ordered Ga0.5Al0.5P0.5Sb0.5 (R3m, No. 160), neutral antimony antisite on the gallium site, pure-element reservoirs, 28-atom supercell by PBE → formation energy E_f 1.40 eV
SnGe2Sb6S3Te9 (Cm, No. 8), neutral native tin interstitial, pure-element reservoirs, 42-atom supercell by r2SCAN (remark: doubtful: it includes the strain energy of another functional's geometry) → formation energy E_f 1.93 eV